Q: What does r2SCAN+rVV10//rev-vdW-DF2 give for the reaction Mo((CH3)3CN)2Cl* → Mo((CH3)3CN)Cl* + (CH3)3CN* on Mo(110) (remark: the same calculation in rev-vdW-DF2 missed its lab check; the saddle has no imaginary mode on a rigid slab)?
A: The transition-state energy relative to the adsorbed reactant is 0.13 eV.

Q: What does optB88-vdW//rev-vdW-DF2 give for the elementary step NH<sub>3</sub>* → NH<sub>2</sub>* + H* on O-covered Ru(0001) with 11.8 preadsorbed O atoms per nm² (1.02 nm² of surface per periodic cell) (remark: the same calculation in rev-vdW-DF2 missed its lab check on clean surfaces' barriers)?
A: The transition-state energy relative to the adsorbed reactant is 2.02 eV, the reverse E<sub>a</sub> relative to isolated adsorbed products is 0.59 eV and the change in transition-state energy from the clean surface, with both energies relative to the gas is 0.23 eV.